1. thulium hafnium nitride TmHfN2 [R-3m, No. 166]: DFT (PBEsol) shear modulus 176 GPa, Young's modulus 424 GPa